Simulation summary

PBE gives the (112̄0) surface of AlBN₂ in R3m (film thickness 7.2 Å) a surface energy of 1.23 J/m². PET-OMAD-S (machine-learned potential) predicts that the (112̄0) surface of HgCdAsI in R3m (film thickness 4.6 Å) has a surface energy of 0.15 J/m². MACE-MPA-0 (machine-learned potential) gives the (100) surface of Ga2PAs in Pmn21 (7.9 Å film) a surface energy of 0.63 J/m². PET-OMat-S (machine-learned potential) predicts that the (110) surface of RuMoSi in F4̄3m (film thickness 10.2 Å) has a surface energy of 2.29 J/m². PBE predicts that the (100) surface of Al₂Ba₃Si₂ in Immm (film thickness 8.5 Å) (remark: doubtful: it includes the strain energy of another functional's geometry) has a surface energy of 0.73 J/m². MACE-MPA-0 (machine-learned potential) gives the (11-20) surface of In3AsSb2 in P3m1 (6.8 Å film) a surface energy of 0.41 J/m². PET-OMAD-S (machine-learned potential) gives the (11-20) surface of Al4PBi2Sb in P3m1 (6.5 Å film) a surface energy of 0.45 J/m². r²SCAN+rVV10 gives the (0001) surface of corundum-type diindium trioxide (film thickness 7.4 Å) (remark: doubtful: it includes the strain energy of another functional's geometry) a surface energy of 1.40 J/m².